Computed values

1. CdH2O4Pt (#14), (100) surface: r2SCAN+rVV10 (remark: perhaps lowered by a distortion) surface energy 1.30 J/m2
2. AuO2Sc (#194): HSE06 calculated least direct gap 3.01 eV, calculated band gap with spin-orbit coupling 2.75 eV
3. Co3ScSi2 (#74), spin-unpolarized: r2SCAN volume 12.6 Å³/atom
4. BeNiO7P2 (#5): r2SCAN+U largest atomic moment 1.71 μB, magnetisation 0.00 T, lead of parallel spins over the best other order -1 meV per magnetic atom
5. orthorhombic lutetium orthoaluminate: r2SCAN density 8.37 g/cm³, energy above competing phases 8 meV/atom, cohesive energy 6.90 eV/atom; vs experiment: density = 8.34 g/cm³ (perovskite, single crystal)
6. PdZrO4 (Cmmm): r2SCAN net moment 0.00 μB/atom
7. Hg2MnTe4Zn (#121): r2SCAN+rVV10 net moment 0.00 μB/atom
8. As49Ir3La4Os12 (#148): r2SCAN energy above competing phases 29 meV/atom
9. 2H-MoS2 (P63/mmc): r2SCAN+rVV10 exfoliation energy 22.8 meV/Å², exfoliation energy without the dispersion term 2.4 meV/Å²
10. Dy2O7Pt2 (#74): HSE06 (remark: 4f levels left out) calculated band gap 3.01 eV
11. Mg3(PO4)2 (tribasic magnesium phosphate) (#14): r2SCAN hole self-trapping energy 1.44 eV, depth of the self-trapped hole's level 3.46 eV, depth of the level of a hole self-trapped on O 3.46 eV
12. Ag4GdIr3O32S8 (#12): HSEsol density 5.13 g/cm³, energy above competing phases 18 meV/atom
13. B2CaMnO6 (#15): r2SCAN largest atomic moment 2.38 μB, magnetisation 0.00 T, lead of parallel spins over the best other order -9 meV per magnetic atom
14. Er3IO4 (#123): r2SCAN (remark: 4f moments left out) net moment 0.00 μB/atom
15. ThCr2Si2-type As2BaRu2: r2SCAN density 7.56 g/cm³, cohesive energy 4.89 eV/atom, states at Fermi level 0.338 per eV per atom
16. Mo3ReSi8 (#123): r2SCAN volume 13.2 Å³/atom